[r2SCAN] triclinic ZnMoO4: shear modulus of elasticity = 28 GPa, elastic modulus (E) = 73 GPa
[r2SCAN] Y4Ge5Si2 (C2221): shear modulus of elasticity = 48 GPa, elastic modulus (E) = 121 GPa
[r²SCAN+rVV10] Cu4ZrTe4 (P-43m): shear modulus of elasticity = 27 GPa, elastic modulus (E) = 70 GPa
[r2SCAN] Zr15N16 (#2): shear modulus of elasticity = 155 GPa, elastic modulus (E) = 385 GPa
[r2SCAN] RaPt5 (#191): shear modulus of elasticity = 62 GPa, elastic modulus (E) = 164 GPa
[r2SCAN] La3O3Se (R-3): shear modulus of elasticity = 43 GPa, elastic modulus (E) = 111 GPa
[r2SCAN] NiRuCuSi (#216): shear modulus of elasticity = 81 GPa, elastic modulus (E) = 218 GPa
[r²SCAN+D4] Sb(TeO3)Cl (#62): shear modulus of elasticity = 12 GPa, elastic modulus (E) = 32 GPa
[r²SCAN+rVV10] Zr2GaSb3 (P-4m2): shear modulus of elasticity = 70 GPa, elastic modulus (E) = 171 GPa
[r2SCAN] Ni2TiAl (#225): shear modulus of elasticity = 72 GPa, elastic modulus (E) = 190 GPa; vs expt.: Ni2TiAl (phase not stated): Young's modulus 262.3 GPa (reaction phase in brazed joint, nanoindentation)
[r2SCAN] Zr6CN5 (#12): shear modulus of elasticity = 164 GPa, elastic modulus (E) = 405 GPa
[r2SCAN] InGeSe3 (P-31m): shear modulus of elasticity = 13 GPa, elastic modulus (E) = 33 GPa
[r2SCAN] Ca5Si2N6 (#12): shear modulus of elasticity = 52 GPa, elastic modulus (E) = 133 GPa
[r2SCAN] Hf2Rh5In (#55): shear modulus of elasticity = 100 GPa, elastic modulus (E) = 259 GPa
[r2SCAN] NaZnP (#194): shear modulus of elasticity = 32 GPa, elastic modulus (E) = 78 GPa
[r2SCAN] Ta2Au (#136): shear modulus of elasticity = 95 GPa, elastic modulus (E) = 248 GPa